We ran r2SCAN+rVV10//rev-vdW-DF2 on the reaction Ir(EtCp)(cod)(g) + 81/4 O2(g) → Ir(s) + 15 CO2(g) + 21/2 H2O(g) (cod: 1,5-cyclooctadiene) (remark: this method missed its lab check, putting depositions too far uphill) and found that its ΔE_rxn (electronic) is -83.01 eV, its reaction Gibbs energy at 200 °C with all gaseous species at partial pressures of 1 bar is -85.35 eV, its reaction Gibbs energy at 300 °C with all gaseous species at partial pressures of 1 bar is -85.93 eV and its reaction Gibbs energy at 400 °C with all gaseous species at partial pressures of 1 bar is -86.52 eV. We ran RPBE//rev-vdW-DF2 on the reaction RhCp(CO)2(g) → Rh(s) + 5/2 C2H2(g) + 2 CO(g) (remark: this method missed its lab check, putting depositions too far uphill) and found that its ΔE_rxn (electronic) is 6.19 eV, its reaction Gibbs energy at 200 °C with all gaseous species at partial pressures of 1 bar is 3.27 eV, its reaction Gibbs energy at 300 °C with all gaseous species at partial pressures of 1 bar is 2.73 eV and its reaction Gibbs energy at 400 °C with all gaseous species at partial pressures of 1 bar is 2.19 eV. When the reaction 2 Ni(EtCp)2(g) + 4 SiHCl3(g) → Ni2Si(s) + 4 EtCpH(g) + 3 SiCl4(g) (EtCpH: 1-ethylcyclopentadiene) is calculated with optB88-vdW//rev-vdW-DF2 (remark: this method missed its lab check, putting depositions too far uphill), the ΔE_rxn (electronic) is -3.16 eV, the reaction Gibbs energy at 200 °C with all gaseous species at partial pressures of 1 bar is -3.43 eV, the reaction Gibbs energy at 300 °C with all gaseous species at partial pressures of 1 bar is -3.52 eV and the reaction Gibbs energy at 400 °C with all gaseous species at partial pressures of 1 bar is -3.62 eV. We ran rev-vdW-DF2 on the reaction 2 Al(CH3)3(g) + MoO2I2(g) → Mo(s) + 2 AlI(g) + 2 CO(g) + H2(g) + 4 CH4(g) (remark: this method missed its lab check, putting depositions too far uphill) and found that its ΔE_rxn (electronic) is 3.05 eV, its reaction Gibbs energy at 200 °C with all gaseous species at partial pressures of 1 bar is -0.56 eV, its reaction Gibbs energy at 300 °C with all gaseous species at partial pressures of 1 bar is -1.25 eV and its reaction Gibbs energy at 400 °C with all gaseous species at partial pressures of 1 bar is -1.92 eV. When the reaction Ti(CH3CH(CH3)O)4(g) + Si2Cl6(g) + H2(g) → TiSi2(s) + 4 CH3C(CH3)O(g) + 6 HCl(g) is calculated with rev-vdW-DF2 (remark: this method missed its lab check, putting depositions too far uphill), the ΔE_rxn (electronic) is 9.89 eV, the reaction Gibbs energy at 200 °C with all gaseous species at partial pressures of 1 bar is 3.99 eV, the reaction Gibbs energy at 300 °C with all gaseous species at partial pressures of 1 bar is 2.91 eV and the reaction Gibbs energy at 400 °C with all gaseous species at partial pressures of 1 bar is 1.84 eV. When the reaction 8/7 MoSi2(s) + MoCl4(g) → 3/7 Mo5Si3(s) + SiCl4(g) is calculated with rev-vdW-DF2 (remark: this method missed its lab check, putting depositions too far uphill), the ΔE_rxn (electronic) is -2.18 eV, the reaction Gibbs energy at 200 °C with all gaseous species at partial pressures of 1 bar is -2.01 eV, the reaction Gibbs energy at 300 °C with all gaseous species at partial pressures of 1 bar is -1.98 eV and the reaction Gibbs energy at 400 °C with all gaseous species at partial pressures of 1 bar is -1.94 eV. We ran rev-vdW-DF2 on the reaction WO2Cl2(g) + 5/3 Si3H8(g) → WSi2(s) + SiCl2(g) + 2 SiO(g) + 20/3 H2(g) (remark: this method missed its lab check, putting depositions too far uphill) and found that its ΔE_rxn (electronic) is 1.58 eV, its reaction Gibbs energy at 200 °C with all gaseous species at partial pressures of 1 bar is -2.51 eV, its reaction Gibbs energy at 300 °C with all gaseous species at partial pressures of 1 bar is -3.28 eV and its reaction Gibbs energy at 400 °C with all gaseous species at partial pressures of 1 bar is -4.05 eV. We ran optB88-vdW//rev-vdW-DF2 on the reaction Ta(CH3)3Cl2(g) + 5 Al(CH3)3(g) → Al3Ta(s) + 3/2 Al(CH3)2Cl(g) + 1/2 AlCl(g) + 15 CH3(g) (remark: this method missed its lab check, putting depositions too far uphill) and found that its ΔE_rxn (electronic) is 25.17 eV, its reaction Gibbs energy at 200 °C with all gaseous species at partial pressures of 1 bar is 16.95 eV, its reaction Gibbs energy at 300 °C with all gaseous species at partial pressures of 1 bar is 15.50 eV and its reaction Gibbs energy at 400 °C with all gaseous species at partial pressures of 1 bar is 14.07 eV. When the reaction Ir(acac)(CO)2(g) + Al(C2H5)3(g) → IrAl(s) + CH3C(O)CHCCH2(g) + 3 C2H4(g) + 2 CO(g) + H2(g) + H2O(g) (acac: acetylacetonate) is calculated with r2SCAN+rVV10//rev-vdW-DF2 (remark: this method missed its lab check, putting depositions too far uphill), the ΔE_rxn (electronic) is 4.18 eV, the reaction Gibbs energy at 200 °C with all gaseous species at partial pressures of 1 bar is -0.47 eV, the reaction Gibbs energy at 300 °C with all gaseous species at partial pressures of 1 bar is -1.32 eV and the reaction Gibbs energy at 400 °C with all gaseous species at partial pressures of 1 bar is -2.16 eV. We ran rev-vdW-DF2 on the reaction Co(iPr-amd)2(g) + Al(CH3CH(CH2)CH3)3(g) → CoAl(s) + 3 CH3C(CH2)CH3(g) + 10/3 CH3CCH(g) + 2 CH3CN(g) + 2 HCN(g) + 47/6 H2(g) (iPr-amd: N,N'-diisopropylacetamidinate) (remark: this method missed its lab check, putting depositions too far uphill) and found that its ΔE_rxn (electronic) is 14.95 eV, its reaction Gibbs energy at 200 °C with all gaseous species at partial pressures of 1 bar is 0.92 eV, its reaction Gibbs energy at 300 °C with all gaseous species at partial pressures of 1 bar is -1.49 eV and its reaction Gibbs energy at 400 °C with all gaseous species at partial pressures of 1 bar is -3.92 eV. When the reaction 2 Co(CH2CHCH2)(CO)3(g) + SiH2Cl2(g) → Co2Si(s) + C2H4(g) + 2 C2H2(g) + 6 CO(g) + H2(g) + 2 HCl(g) is calculated with r2SCAN+rVV10//rev-vdW-DF2 (remark: this method missed its lab check, putting depositions too far uphill), the ΔE_rxn (electronic) is 10.44 eV, the reaction Gibbs energy at 200 °C with all gaseous species at partial pressures of 1 bar is 3.64 eV, the reaction Gibbs energy at 300 °C with all gaseous species at partial pressures of 1 bar is 2.38 eV and the reaction Gibbs energy at 400 °C with all gaseous species at partial pressures of 1 bar is 1.14 eV. We ran r2SCAN+rVV10//rev-vdW-DF2 on the net deposition reaction 2RuH2(PF3)4(g) + 6SiH2I2(g) = Ru2Si3(s) + 3SiI4(g) + 8PF3(g) + 8H2(g) (remark: this method missed its lab check, putting depositions too far uphill) and found that its ΔE_rxn (electronic) is 2.86 eV, its reaction Gibbs energy at 200 °C with all gaseous species at partial pressures of 1 bar is -4.52 eV, its reaction Gibbs energy at 300 °C with all gaseous species at partial pressures of 1 bar is -5.90 eV and its reaction Gibbs energy at 400 °C with all gaseous species at partial pressures of 1 bar is -7.26 eV. When the reaction 5/9 Al3Sc(s) + AlH(CH3)2(g) → 2/3 Al4C3(s) + 5/9 ScH2(s) + 53/18 H2(g) is calculated with r2SCAN+rVV10//rev-vdW-DF2 (remark: this method missed its lab check, putting depositions too far uphill), the ΔE_rxn (electronic) is -0.90 eV, the reaction Gibbs energy at 200 °C with all gaseous species at partial pressures of 1 bar is -1.91 eV, the reaction Gibbs energy at 300 °C with all gaseous species at partial pressures of 1 bar is -2.02 eV and the reaction Gibbs energy at 400 °C with all gaseous species at partial pressures of 1 bar is -2.13 eV. We ran r2SCAN+rVV10//rev-vdW-DF2 on the reaction Ru(acac)2(CO)2(g) + 1/3 Si3H8(g) → RuSi(s) + 2 CH3CHO(g) + 2 C2H4(g) + 4 CO(g) + 1/3 H2(g) (acac: acetylacetonate) (remark: this method missed its lab check, putting depositions too far uphill) and found that its ΔE_rxn (electronic) is 5.49 eV, its reaction Gibbs energy at 200 °C with all gaseous species at partial pressures of 1 bar is -0.18 eV, its reaction Gibbs energy at 300 °C with all gaseous species at partial pressures of 1 bar is -1.26 eV and its reaction Gibbs energy at 400 °C with all gaseous species at partial pressures of 1 bar is -2.32 eV. We ran optB88-vdW//rev-vdW-DF2 on the reaction 23 Mo(s) + Mo(N(CH3)2)4(g) → 8 Mo2C(s) + 4 Mo2N(s) + 12 H2(g) (remark: this method missed its lab check, putting depositions too far uphill) and found that its ΔE_rxn (electronic) is -6.14 eV, its reaction Gibbs energy at 200 °C with all gaseous species at partial pressures of 1 bar is -14.99 eV, its reaction Gibbs energy at 300 °C with all gaseous species at partial pressures of 1 bar is -16.25 eV and its reaction Gibbs energy at 400 °C with all gaseous species at partial pressures of 1 bar is -17.55 eV. We ran RPBE//rev-vdW-DF2 on the reaction Ni(tmeda)Cl2(g) + 4 SiH3Cl(g) → NiSi(s) + tmeda(g) + 3 SiCl2(g) + 6 H2(g) (tmeda: tetramethylethylenediamine) (remark: this method missed its lab check, putting depositions too far uphill) and found that its ΔE_rxn (electronic) is 1.87 eV, its reaction Gibbs energy at 200 °C with all gaseous species at partial pressures of 1 bar is -1.72 eV, its reaction Gibbs energy at 300 °C with all gaseous species at partial pressures of 1 bar is -2.38 eV and its reaction Gibbs energy at 400 °C with all gaseous species at partial pressures of 1 bar is -3.04 eV. We ran optB88-vdW//rev-vdW-DF2 on the reaction 2 RhAl(s) + [RhCl3]2(g) → 4 Rh(s) + [AlCl3]2(g) (remark: this method missed its lab check, putting depositions too far uphill) and found that its ΔE_rxn (electronic) is -6.55 eV, its reaction Gibbs energy at 200 °C with all gaseous species at partial pressures of 1 bar is -6.38 eV, its reaction Gibbs energy at 300 °C with all gaseous species at partial pressures of 1 bar is -6.35 eV and its reaction Gibbs energy at 400 °C with all gaseous species at partial pressures of 1 bar is -6.32 eV. When the reaction 4/3 CoAl(s) + [CoCl2]2(g) → 10/3 Co(s) + 2/3 [AlCl3]2(g) is calculated with optB88-vdW//rev-vdW-DF2 (remark: this method missed its lab check, putting depositions too far uphill), the ΔE_rxn (electronic) is -4.69 eV, the reaction Gibbs energy at 200 °C with all gaseous species at partial pressures of 1 bar is -4.16 eV, the reaction Gibbs energy at 300 °C with all gaseous species at partial pressures of 1 bar is -4.06 eV and the reaction Gibbs energy at 400 °C with all gaseous species at partial pressures of 1 bar is -3.96 eV. We ran r2SCAN+rVV10//rev-vdW-DF2 on the reaction 21/13 Al3Ta(s) + Al(C2H5)3(g) → 19/13 Al4C3(s) + 21/13 TaC(s) + 15/2 H2(g) (remark: this method missed its lab check, putting depositions too far uphill) and found that its ΔE_rxn (electronic) is -0.19 eV, its reaction Gibbs energy at 200 °C with all gaseous species at partial pressures of 1 bar is -4.88 eV, its reaction Gibbs energy at 300 °C with all gaseous species at partial pressures of 1 bar is -5.53 eV and its reaction Gibbs energy at 400 °C with all gaseous species at partial pressures of 1 bar is -6.19 eV. When the reaction Ni(CH2CHCH2)2(g) → Ni(s) + 3 C2H2(g) + 2 H2(g) is calculated with rev-vdW-DF2 (remark: this method missed its lab check, putting depositions too far uphill), the ΔE_rxn (electronic) is 6.20 eV, the reaction Gibbs energy at 200 °C with all gaseous species at partial pressures of 1 bar is 2.86 eV, the reaction Gibbs energy at 300 °C with all gaseous species at partial pressures of 1 bar is 2.29 eV and the reaction Gibbs energy at 400 °C with all gaseous species at partial pressures of 1 bar is 1.71 eV. When the reaction Co(acac)3(g) + 2 SiH3Cl(g) → CoSi2(s) + 2 CH3CCH(g) + 3 CH2CO(g) + 3 CO(g) + 11/2 H2(g) + 2 HCl(g) (acac: acetylacetonate) is calculated with r2SCAN+rVV10//rev-vdW-DF2 (remark: this method missed its lab check, putting depositions too far uphill), the ΔE_rxn (electronic) is 14.97 eV, the reaction Gibbs energy at 200 °C with all gaseous species at partial pressures of 1 bar is 4.52 eV, the reaction Gibbs energy at 300 °C with all gaseous species at partial pressures of 1 bar is 2.67 eV and the reaction Gibbs energy at 400 °C with all gaseous species at partial pressures of 1 bar is 0.81 eV. We ran RPBE//rev-vdW-DF2 on the reaction Ru(C6H6)(chd)(g) + 5 H2(g) → Ru(s) + 6 C2H4(g) (chd: 1,3-cyclohexadiene) (remark: this method missed its lab check, putting depositions too far uphill) and found that its ΔE_rxn (electronic) is -0.78 eV, its reaction Gibbs energy at 200 °C with all gaseous species at partial pressures of 1 bar is -1.26 eV, its reaction Gibbs energy at 300 °C with all gaseous species at partial pressures of 1 bar is -1.48 eV and its reaction Gibbs energy at 400 °C with all gaseous species at partial pressures of 1 bar is -1.68 eV. When the reaction Al(C2H5)3(g) + RuO4(g) → RuAl(s) + 3/2 C2H4(g) + 3/2 C2H6(g) + 2 O2(g) is calculated with optB88-vdW//rev-vdW-DF2 (remark: this method missed its lab check, putting depositions too far uphill), the ΔE_rxn (electronic) is 2.50 eV, the reaction Gibbs energy at 200 °C with all gaseous species at partial pressures of 1 bar is 0.52 eV, the reaction Gibbs energy at 300 °C with all gaseous species at partial pressures of 1 bar is 0.12 eV and the reaction Gibbs energy at 400 °C with all gaseous species at partial pressures of 1 bar is -0.26 eV. When the reaction 3/2 RuSi(s) + Ru(tmm)(CO)3(g) → 3/2 SiO2(s) + 5/2 Ru(s) + 11/2 C(s) + 3/2 CH4(g) (tmm: trimethylenemethane) is calculated with rev-vdW-DF2 (remark: this method missed its lab check, putting depositions too far uphill), the ΔE_rxn (electronic) is -8.85 eV, the reaction Gibbs energy at 200 °C with all gaseous species at partial pressures of 1 bar is -8.36 eV, the reaction Gibbs energy at 300 °C with all gaseous species at partial pressures of 1 bar is -8.26 eV and the reaction Gibbs energy at 400 °C with all gaseous species at partial pressures of 1 bar is -8.16 eV. We ran rev-vdW-DF2 on the reaction 3 RhCl(PF3)2(g) + 11/2 SiH3CH3(g) → Rh3Si4(s) + 6 PF3(g) + 3/2 SiCl2(g) + 33/4 H2(g) + 11/2 CH3(g) (remark: this method missed its lab check, putting depositions too far uphill) and found that its ΔE_rxn (electronic) is 5.90 eV, its reaction Gibbs energy at 200 °C with all gaseous species at partial pressures of 1 bar is -3.26 eV, its reaction Gibbs energy at 300 °C with all gaseous species at partial pressures of 1 bar is -4.89 eV and its reaction Gibbs energy at 400 °C with all gaseous species at partial pressures of 1 bar is -6.53 eV. We ran RPBE//rev-vdW-DF2 on the reaction Nb(CH3)3Cl2(g) + 19/2 SiHCl3(g) → NbSi2(s) + 3 SiCl3CH3(g) + 9/2 SiCl4(g) + 3 H2(g) + 7/2 HCl(g) (remark: this method missed its lab check, putting depositions too far uphill) and found that its ΔE_rxn (electronic) is -0.97 eV, its reaction Gibbs energy at 200 °C with all gaseous species at partial pressures of 1 bar is -2.32 eV, its reaction Gibbs energy at 300 °C with all gaseous species at partial pressures of 1 bar is -2.58 eV and its reaction Gibbs energy at 400 °C with all gaseous species at partial pressures of 1 bar is -2.83 eV. We ran optB88-vdW//rev-vdW-DF2 on the reaction Ti(CH3CH(CH3)O)4(g) + 27/11 Al(CH3)3(g) → TiAl(s) + 16/11 Al(CH3CH(CH3)O)(CH3)2(g) + 28/11 CH3CHCH2(g) + 7/11 CH3CCH(g) + 28/11 CO(g) + 147/22 H2(g) (remark: this method missed its lab check, putting depositions too far uphill) and found that its ΔE_rxn (electronic) is 11.17 eV, its reaction Gibbs energy at 200 °C with all gaseous species at partial pressures of 1 bar is 3.12 eV, its reaction Gibbs energy at 300 °C with all gaseous species at partial pressures of 1 bar is 1.75 eV and its reaction Gibbs energy at 400 °C with all gaseous species at partial pressures of 1 bar is 0.39 eV. We ran rev-vdW-DF2 on the reaction Mo(s) + MoO2Br2(g) → MoBr2(s) + MoO2(s) (remark: this method missed its lab check, putting depositions too far uphill) and found that its ΔE_rxn (electronic) is -2.51 eV, its reaction Gibbs energy at 200 °C with all gaseous species at partial pressures of 1 bar is -1.32 eV, its reaction Gibbs energy at 300 °C with all gaseous species at partial pressures of 1 bar is -1.08 eV and its reaction Gibbs energy at 400 °C with all gaseous species at partial pressures of 1 bar is -0.85 eV. We ran rev-vdW-DF2 on the reaction 12 Mo(s) + chd(g) → 6 Mo2C(s) + 4 H2(g) (chd: 1,3-cyclohexadiene) (remark: not checked against measurements) and found that its ΔE_rxn (electronic) is -3.73 eV, its reaction Gibbs energy at 200 °C with all gaseous species at partial pressures of 1 bar is -6.25 eV, its reaction Gibbs energy at 300 °C with all gaseous species at partial pressures of 1 bar is -6.57 eV and its reaction Gibbs energy at 400 °C with all gaseous species at partial pressures of 1 bar is -6.91 eV. When the reaction NiCp(NO)(g) + 2/3 Si3H8(g) → NiSi2(s) + 2 C2H2(g) + CO(g) + 5/3 H2(g) + NH3(g) is calculated with rev-vdW-DF2 (remark: this method missed its lab check, putting depositions too far uphill), the ΔE_rxn (electronic) is 1.03 eV, the reaction Gibbs energy at 200 °C with all gaseous species at partial pressures of 1 bar is -1.71 eV, the reaction Gibbs energy at 300 °C with all gaseous species at partial pressures of 1 bar is -2.25 eV and the reaction Gibbs energy at 400 °C with all gaseous species at partial pressures of 1 bar is -2.80 eV. We ran r2SCAN+rVV10//rev-vdW-DF2 on the reaction MoO2Br2(g) + 5 SiH3N(CH3)2(g) → MoSi2(s) + 5 CH3NCH2(g) + SiBr2(g) + 2 SiO(g) + 10 H2(g) (remark: this method missed its lab check, putting depositions too far uphill) and found that its ΔE_rxn (electronic) is 10.37 eV, its reaction Gibbs energy at 200 °C with all gaseous species at partial pressures of 1 bar is 1.87 eV, its reaction Gibbs energy at 300 °C with all gaseous species at partial pressures of 1 bar is 0.36 eV and its reaction Gibbs energy at 400 °C with all gaseous species at partial pressures of 1 bar is -1.16 eV. When the reaction IrH(PF3)4(g) + SiH3CH3(g) → IrSi(s) + 4 PF3(g) + 3/2 H2(g) + CH4(g) is calculated with rev-vdW-DF2 (remark: this method missed its lab check, putting depositions too far uphill), the ΔE_rxn (electronic) is 0.23 eV, the reaction Gibbs energy at 200 °C with all gaseous species at partial pressures of 1 bar is -3.09 eV, the reaction Gibbs energy at 300 °C with all gaseous species at partial pressures of 1 bar is -3.72 eV and the reaction Gibbs energy at 400 °C with all gaseous species at partial pressures of 1 bar is -4.35 eV.